{"compound": "MnSn2", "space_group": "I4/mcm", "system": "Ta substituting for Sn, 1 in 16", "method": "DFT-HSE06", "remark": "doubtful", "substitution energy [eV]": 0.95}
{"compound": "ThOPo", "space_group": "P4/nmm", "method": "rVV10", "elastic constant C13 [GPa]": 27.61, "elastic constant C33 [GPa]": 32.82, "elastic constant C44 [GPa]": 22.97, "Poisson's ratio (Hill average)": 0.223}
{"compound": "zinc diphosphide (ZnP2)", "space_group": "No. 33", "system": "(010) surface plane, 7.6 Å film", "method": "r2SCAN+D3(BJ)", "surface energy [J/m²]": 1.37}
{"compound": "(100) ScPd4Au3 surface", "space_group": "No. 139", "system": "4.1 Å film", "method": "DFT-r2SCAN", "surface energy [J/m²]": 1.48}